First-principles data

optB88-vdW//rev-vdW-DF2 run on ring-C6 adsorbed on Al-terminated θ-CuAl2(001), ring-C6: a ring of bare carbon atoms (remark: the same calculation in rev-vdW-DF2 missed its lab check; the surface itself rearranges) finished: ΔE_form (ref. CH4(g) and H2(g)) = 11.29 eV